Simulation summary

TlMgSiTe3 (P-31m) by r²SCAN+rVV10 => formation energy per atom -0.5 eV atom⁻¹